Benchmark for wallisite TlPbCuAs2S5

Density: measured: 5.71 g/cm³ (wallisite) | calculated: r2SCANh 5.39 g/cm³; HSE06 hybrid DFT 5.2 g/cm³; r2SCAN meta-GGA 5.4 g/cm³; r2SCAN+rVV10 5.68 g/cm³